{"formula": "CoMn3Si", "sg": "P213, no. 198", "xc": "GGA-PBEsol", "electronic DOS in a window of about ±0.4 eV centered on the Fermi energy [states/eV per atom]": 1.169, "degree of spin polarisation around E_F [%]": 11.03, "G_VRH [GPa]": 125.2, "polycrystalline Young's modulus (Hill) [GPa]": 322.5, "elastic tensor component C11 [GPa]": 413.9, "elastic tensor component C12 [GPa]": 173.7}
{"formula": "InRh2Zr2", "sg": "P4/mbm, no. 127", "case": "neutral native In interstitial, 30-atom cell", "xc": "HSE12", "electronic DOS in a window of about ±0.4 eV centered on the Fermi energy [states/eV per atom]": 0.454}
{"formula": "Co2RuMo3Si3", "sg": "P3m1, no. 156", "case": "Si-site Ga (next to 3 Co, 3 Mo, 1 Ru and 3 Si), 1 in 12", "xc": "HSE", "remark": "doubtful: the cells may differ in a second way, such as a distortion that only some of them made, so their differences needn't come from the stated change", "electronic DOS in a window of about ±0.4 eV centered on the Fermi energy [states/eV per atom]": 0.315}
{"formula": "AlNiIrY2", "sg": "Imm2, no. 44", "xc": "GGA-PBEsol", "electronic DOS in a window of about ±0.4 eV centered on the Fermi energy [states/eV per atom]": 0.741, "G_VRH [GPa]": 40.90, "polycrystalline Young's modulus (Hill) [GPa]": 109.8, "isotropic Poisson ratio (VRH)": 0.342}